Task: estimate the DFT (r2SCAN) result for La3SbSe2 (Immm).
Answer: magnetic moment per atom 0.00 Bohr magnetons per atom

Q: What does DFT (r2SCAN) give for monoclinic Co₁₉Si₈B₄ (C2)?
A: The E_f is -0.33 eV per atom.